Task: estimate the r2SCAN result for Ca3 Hf3 Mo1 N8 in R-3m.
Answer: C11 393 GPa, C12 88.9 GPa, C13 67.7 GPa, C33 314 GPa, C44 100 GPa and C14 -7.5 GPa